formula & case & theory & remark & ZPE correction to the forward barrier (H) [eV] & zero-point energy correction to the forward activation energy, with deuterium [eV] & zero-point contribution to the barrier of the back reaction with hydrogen [eV] & ΔZPE‡_rev (D) [eV] & ΔZPE of reaction for H [eV] & reaction-energy shift from zero-point motion for ²H [eV] \\
\hline
gallium dangling bond back-bonded to three nitrogen atoms near the interface of Al2O3 with the (0001) surface of Al0.25Ga0.75N & 0.9 Å into the Al0.25Ga0.75N from interface 1, the Ga face, (0001), of Al0.25Ga0.75N against Al2O3, total charge 0, reaction: Ga• + HF → Ga-F + H & r2SCAN & one path at one site in one model; the released atom ends up bonded, not free; the reactants have a lower arrangement; only H's modes are counted; not checked against measurements & -0.183 & -0.129 & -0.010 & -0.007 & -0.173 & -0.122 \\